Hf on Si's site near the interface of orthorhombic Hf0.5Zr0.5O2(100) on amorphous SiO2, 2.1 Å into the amorphous SiO2 from interface 2, at a site bonded to 4 O by HISS (remark: one site in one model; includes a wider rearrangement of the stack; involves a charge at which the stack's own anions bond to each other; not converged with the cell's size; its depth differs with its charge; the same calculation in HSE06 missed its lab check) -> trap energy above the o-Hf0.5Zr0.5O2 valence band maximum, +4/+2 transition 1.98 eV, trap energy above the o-Hf0.5Zr0.5O2 valence band maximum, +2/0 transition 2.28 eV
interstitial O near the orthorhombic Hf0.5Zr0.5O2(100)/amorphous Al2O3 interface, site in a-Al2O3 at 2.4 Å from interface no. 1, coordinated by 4 Al in the 0 state and by 3 Al in the -2 state by r2SCAN meta-GGA (remark: one site in one model; a metastable level in HSE06; not converged with the cell's size; the same calculation in HSE06 missed its lab check) -> trap energy above the o-Hf0.5Zr0.5O2 valence band maximum, 0/-1 transition 1.74 eV, trap energy above the o-Hf0.5Zr0.5O2 valence band maximum, -1/-2 transition 1.54 eV